Simulation summary

Calculations on an N atom (in C2H6N; bonded to 2 C, and to 2 Al of the surface) of reacted Ta(NMe2)5 (split into C8H24N4Ta (on Al and N) and C2H6N (on Al)) on clean (10-10)-oriented AlN surface (surface coverage 0.59 nm⁻²) with HSE06 ΔSCF on r²SCAN+rVV10 geometries (remark: not checked against measurements; other products may be lower) yield a core-level N 1s binding-energy shift relative to N bonded to 2 C and Ta in gaseous Ta(NMe2)5, a mean over 5 such atoms of 0.12 eV. With PBEsol ΔSCF on HSE06 geometries, we obtain for an N atom (bonded to 4 Ga at 1.88 to 2.04 Å; 1.9 Å from the defect's centre; 1.5 Å into the GaN from the interface at the Ga face (0001) of GaN) at a Ga dangling bond (backed by three N) (charge +1; 1.2 Å into the GaN from the interface at the Ga face (0001) of GaN) in a stack of HfO2/GaN(0001) (remark: atoms' shifts narrowly missed their lab check; one small model of the interface) a N 1s binding energy minus its average over interior sites of the GaN without the defect of 0.75 eV, an initial-state contribution to the N 1s core-level shift relative to the mean line position inside defect-free GaN of 0.79 eV and a ΔE_B(N 1s), final-state component, referred to the average line inside the GaN in the defect-free structure of -0.04 eV. Calculations on an N atom (in C4H12HfN2; bonded to 2 C and Hf) of the adsorbed product of the step Hf(NMe2)3* → Hf(NMe2)2* + NMe2* (earlier: Hf(NMe2)4 dissociates at its bond to NMe2) on clean m-HfO2(-111) (surface coverage 0.76 nm⁻²) with HSE06 ΔSCF on r²SCAN+rVV10 geometries (remark: not checked against measurements; the product may have lower forms) yield a shift of the nitrogen 1s binding energy from that of nitrogen bonded to 2 C and one Hf in tetrakis(dimethylamino)hafnium vapour of -0.23 eV. Calculations on an N atom (bonded to 3 Si at 1.73 to 1.74 Å; 2.8 Å from the defect's centre; 3.7 Å into the amorphous Si3N4 from the other interface) at an N vacancy (charge 0; spin moment 1 μB; 4.3 Å into the amorphous Si3N4 from the interface) in a stack of Si3N4/Si(001) with r²SCAN ΔSCF on HSE06 geometries (remark: atoms' shifts narrowly missed their lab check; one small model of the interface; the mean of any spin-split line) yield a ΔBE(N 1s) vs. the interior mean of defect-free amorphous Si3N4 of 0.10 eV. With HSE06 ΔSCF on r²SCAN+rVV10 geometries, we obtain for an N atom (bonded to N) of intact adsorbed N2O on clean m-ZrO2(-111) (surface coverage 0.75 nm⁻²) (remark: not checked against measurements; less sure, as electrons probably drifted into a level that the hole pulls down) a chemical shift ΔE_b of the nitrogen 1s binding energy relative to nitrogen bonded to nitrogen in N2O vapour of -0.95 eV. With PBEsol ΔSCF on r²SCAN geometries, we obtain for substitutional Sc on the B site (Sc_B) in c-BN (charge 0, atom: N with 3 B at 1.51 Å and 1 Sc at 1.89 Å, 1.9 Å from the defect) (remark: such values missed their lab check) a N 1s XPS chemical shift relative to the defect-free host of -1.14 eV. Calculations on an N atom (bonded to H and 2 Si, and to Ta of the surface) of intact adsorbed SiMe3(NHSiMe3) on pristine Ta(110) (surface coverage 0.81 nm⁻²) with r²SCAN ΔSCF on r²SCAN+rVV10 geometries (remark: not checked against measurements) yield a core-level N 1s binding-energy shift (relative to N bonded to H and 2 Si in gaseous SiMe3(NHSiMe3), after adding the adsorbate-free surface's work function) of 0.66 eV, an initial-state part of the N 1s shift (relative to N bonded to H and 2 Si in gaseous SiMe3(NHSiMe3), after adding the adsorbate-free surface's work function) of 3.08 eV and a final-state (screening) part of the N 1s shift (relative to N bonded to H and 2 Si in gaseous SiMe3(NHSiMe3), after adding the adsorbate-free surface's work function) of -2.42 eV. With r²SCAN ΔSCF on HSE06 geometries, we obtain for an N atom (bonded to 1 H at 1.01 Å, 1 P at 1.70 Å and 1 Si at 1.73 Å; bonded to the added P; 0.5 Å into the amorphous Si3N4 from the interface) at a Si dangling bond (backed by three N) with P in place of the Si (charge 0; 2.1 Å into the amorphous Si3N4 from the interface) in a stack of SiO2 on the Si3N4 substrate (remark: atoms' shifts narrowly missed their lab check; one small model of the interface) a N 1s core-level shift relative to the same atom in the defect-free structure of 0.23 eV. With PBEsol ΔSCF on r²SCAN+rVV10 geometries, we obtain for an N atom (in a molecule with no bond to the surface; bonded to 2 C and Ta; one of 5 alike) of intact adsorbed Ta(NMe2)5 on α-cristobalite SiO2(101) with 4.9 single silanols per nm² (coverage 0.61 per nm²) (remark: not checked against measurements; at best metastable, as a reacted form is lower) a core-level N 1s binding-energy shift relative to N bonded to 2 C and Ta in gaseous Ta(NMe2)5, a mean over 5 such atoms of -0.03 eV.